Calculated properties

(001)-oriented polar orthorhombic Hf0.5Zr0.5O2 (space group Pca2_1) between short-circuited (110)-oriented tungsten electrodes, film: ordered alloy of 8 cation planes, electrodes: bcc W strained to the film, interfaces: abrupt, single domain, P reference: cubic fluorite, added O at top interface: 1/2 per outermost cation, P direction: toward top interface by RPBE on r2SCAN+rVV10 geometries (remark: not checked against measurements) → out-of-plane electric field E_z inside the film (negative if antiparallel to P) -0.2 MV/cm
shorted metal/AlN/metal structure ((0001)-oriented wurtzite film, Ru(0001) electrodes), 8 cation planes thick, hcp Ru strained to fit the film, abrupt single-domain model, with 1 N added for each outermost cation at its top interface, polarized toward the top interface by LDA on r2SCAN+rVV10 geometries (remark: not checked against measurements) → out-of-plane electric field E_z inside the film (negative if antiparallel to P) 0.6 MV/cm
a shorted capacitor of polar (Pca21) HfO2 (001) between W-ended WN(0001) electrodes, 8 cation planes thick, NiAs-type WN strained to fit the film, abrupt single-domain model, polarization counted from cubic fluorite by r2SCAN+rVV10 (remark: not checked against measurements; the electrode is strained by up to 6.7%) → out-of-plane electric field E_z inside the film (negative if antiparallel to P) 2.9 MV/cm
a shorted capacitor of polar (Pca21) Hf0.5Zr0.5O2 (001) between Ta-ended TaN(111) electrodes, 8 cation planes thick, ordered alloy, rock-salt TaN strained to fit the film, abrupt single-domain model, polarization counted from cubic fluorite, with 1/2 O added for each outermost cation at its top interface, polarized away from the top interface by TASK on r2SCAN+rVV10 geometries (remark: not checked against measurements; an electrode reconstructed) → out-of-plane electric field E_z inside the film (negative if antiparallel to P) 6.8 MV/cm
(001)-oriented polar orthorhombic HfO2 (space group Pca2_1) between short-circuited (110)-oriented molybdenum electrodes, 8 cation planes thick, bcc Mo strained to fit the film, abrupt single-domain model, polarization counted from cubic fluorite, with 1/2 O added and 1/2 H added for each outermost cation at its top interface, polarized toward the top interface by LDA on r2SCAN+rVV10 geometries (remark: not checked against measurements) → out-of-plane electric field E_z inside the film (negative if antiparallel to P) -0.5 MV/cm
short-circuited TiB2(0001)/ZrO2(001)/TiB2(0001) capacitor with a polar Pca2_1 film and Ti-terminated electrodes, 8 cation layers thick, AlB2-type TiB2 strained to match the film, abrupt interfaces, single domain, polarization referenced to cubic fluorite by RPBE on r2SCAN+rVV10 geometries (remark: not checked against measurements; the film became distorted at an interface) → out-of-plane electric field E_z inside the film (negative if antiparallel to P) -2.0 MV/cm
a shorted capacitor of polar (Pca21) ZrO2 (111) between Ru(0001) electrodes, 6 cation planes thick, hcp Ru strained to fit the film, abrupt single-domain model, polarization counted from cubic fluorite, with 1 O removed for each outermost cation at its top interface, polarized toward the top interface by LDA on r2SCAN+rVV10 geometries (remark: not checked against measurements) → out-of-plane electric field E_z inside the film (negative if antiparallel to P) -1.8 MV/cm
a shorted capacitor of polar (Pca21) ZrO2 (001) between Mo(110) electrodes, 8 cation planes thick, bcc Mo strained to fit the film, abrupt single-domain model, polarization counted from cubic fluorite, with 1 O removed for each outermost cation at its top interface, polarized away from the top interface by r2SCAN+rVV10 (remark: not checked against measurements) → out-of-plane electric field E_z inside the film (negative if antiparallel to P) 1.1 MV/cm
a shorted capacitor of polar (Pca21) Hf0.5Zr0.5O2 (001) between Si-ended CoSi2(001) electrodes, 8 cation planes thick, ordered alloy, fluorite-type CoSi2 strained to fit the film, abrupt single-domain model, polarization counted from cubic fluorite, with 1/2 O added and 1/2 H added for each outermost cation at its top interface, polarized away from the top interface by LDA on r2SCAN+rVV10 geometries (remark: not checked against measurements; the electrode is strained by up to 5.1%; an electrode reconstructed) → out-of-plane electric field E_z inside the film (negative if antiparallel to P) -3.9 MV/cm
wurtzite AlN(0001) capacitor with short-circuited Pt(111) electrodes, 8 cation planes thick, fcc Pt strained to fit the film, abrupt single-domain model, with 1/3 N removed and 1/3 O added for each outermost cation at its top interface, polarized toward the top interface by LDA on r2SCAN+rVV10 geometries (remark: not checked against measurements; an electrode reconstructed) → out-of-plane electric field E_z inside the film (negative if antiparallel to P) -4.4 MV/cm
shorted capacitor of wurtzite Al0.67Sc0.33N (0001) on Pt(111) and under Nb-ended NbN(111), 8 cation planes thick, ordered alloy with zigzag chains of the rarer cation, fcc Pt and rock-salt NbN strained to fit the film, abrupt single-domain model, polarized toward the top interface by LDA on r2SCAN+rVV10 geometries (remark: not checked against measurements; the top electrode is strained by up to 5.0%; a band edge is near the Fermi level in r2SCAN+rVV10, so carriers may spill into the film) → out-of-plane electric field E_z inside the film (negative if antiparallel to P) -7.2 MV/cm
shorted metal/ferroelectric/metal capacitor with a tetragonal BaTiO3 (001) film (space group P4mm) between a SrO-ended SrRuO3(001) bottom contact and an Ag(001) top contact, N = 17 cation planes, TiO2 termination, cubic-perovskite SrRuO3 and fcc Ag strained into registry with the film, abrupt monodomain model, down-polarized by PBEsol on r2SCAN+rVV10 geometries (remark: not checked against measurements; sensitive to spin; carriers spilled into the film in r2SCAN+rVV10, so barriers and fields reflect a pinned band edge, not the interface) → out-of-plane electric field E_z inside the film (negative if antiparallel to P) 0.2 MV/cm